DFT results

RPBE gives In3AlN4 [Cm] (+1.5% biaxial strain in the (001) plane) a volume per atom of 15.3 Å3/atom.
PBEsol gives Sn₂Mn₃V₃ [Pm] (at p = 2.5 GPa) a volume per atom of 13.8 Å3/atom.